Experiment gives Fe (Im-3m) a Debye temperature of 453 K (calorimetric, fitted to heat capacity curve). Calculations on bcc Fe in Im-3m with AM05 yield an elastic Debye temperature of 511.8 K.